## LaPd2Ga (R-3m)
TM results
remark: doubtful: it includes the strain energy of another functional's geometry
E_form: -0.78 eV per atom

## In5Ir2 (No. 15)
BEEF-vdW results
remark: doubtful: it includes the strain energy of another functional's geometry
E_form: -0.10 eV per atom